crystal, system, functional, remark, N↑ − N↓ summed over all N atoms [electrons], N↑ − N↓ summed over all Sb atoms [electrons], N↑ − N↓ summed over all Si atoms [electrons]
β-Si₃N₄, "Sb-for-N substitution (Sb_N), +1 charge state, spin-1/2, at the N site with 3 Si neighbors at an average distance of 1.74 Å, near-Cs symmetry", r²SCAN on HSE06 geometries, this charge is never the stable one, 0.44, 0.35, 0.21